| compound | space group | system | functional | remark | result |
|---|---|---|---|---|---|
| cubic yttrium oxide | - | vacancy-hafnium pair (Vac_Y–Hf_Y) | hybrid DFT (HSE06) | the host may rearrange around Hf_Y–v_Y(+1) | metastable transition level above valence band (+1/0) 1.86 eV; metastable transition level below conduction band (+1/0) 3.80 eV |
| In₅S₈ (331) surface | F-43m, no. 216 | terminated by half a layer of S over In | DFT (r2SCAN) | - | work function 5.60 eV |
| Ca₂Hf₇O₁₆ | R-3, no. 148 | vacant calcium site, growth conditions giving the lowest defect formation energy | r2SCAN with HSE06 band edges | - | formation energy with Fermi level in mid gap 0.22 eV |
| Ba2Sc2(B2O5)(BO3)2 | C2/c | neutral Ba vacancy, Ba-rich | DFT (r2SCAN) | - | unrelaxed formation energy 11.05 eV; change of net moment 1.9 μB |
| Ca3SnS4 | P4/mmm | (110) surface, ending in Ca3SnS4 over Ca3SnS4 | DFT (r2SCAN) | - | outer atoms move out from slab middle (Ca) -0.10 Å; outer atoms move out from slab middle (Sn) 0.08 Å; outer atoms move out from slab middle (S) 0.00 Å |
| TiV₇O₁₂ (010) surface | P1, no. 1 | terminated by half a layer of O over 2 O, 2 V and Ti and, on the other side, terminated by half a layer of O over 2 O, 2 V and 2 V | DFT (r2SCAN) | - | mean surface energy 1.62 J/m²; mean tensile surface stress averaged over directions 1.4 N/m |
| BaPtGa2 | Cmcm | (001) surface, ending in Ga over BaPt | DFT (r2SCAN) | - | outer atoms move out from slab middle (Ga) -0.30 Å |
| lanthanum oxyselenide | P-3m1, no. 164 | vacant oxygen site, growth conditions giving the lowest defect formation energy | r2SCAN with HSE06 band edges | further charges may be stable | formation energy with Fermi level at valence band top (charge +2) -3.90 eV; formation energy with Fermi level at valence band top (charge +1) -2.28 eV; formation energy with Fermi level at valence band top (charge 0) 0.36 eV |
| alpha-zinc pyrovanadate | - | promethium substitutional on zinc | hybrid DFT (HSE06) | further charges may be stable; 4f levels left out | transition level above valence band (+1/0) 2.87 eV; transition level below conduction band (+1/0) 1.17 eV |
| SrNiGe (101) surface | Pnma, no. 62 | terminated by Sr over Ge | DFT (r2SCAN) | - | tensile surface stress averaged over directions 0.7 N/m |
| rhombohedral YOF | R-3m | interstitial Ru, in the growth that favours it most | r2SCAN with HSE06 band edges | - | formation energy with Fermi level at valence band top (charge -2) 18.74 eV |
| CdIn₂GeAs₄ (110) surface | I-42m, no. 121 | terminated by As over 2 In, from the bulk band edges | hybrid DFT (HSE06) | - | ionization energy 5.13 eV |